Simulation summary

| Formula | Space group | System | Method | Length of the most stretched Ir–Si bond at 12.5% tensile strain [Å] | Length of the most stretched Ir–Si bond at 15% tensile strain [Å] |
|---|---|---|---|---|---|
| iridium monosilicide | Pnma, orthorhombic | MnP structure with b < a < c, under uniaxial tensile stress in the [010] direction | DFT-r2SCAN | 2.641 | 2.658 |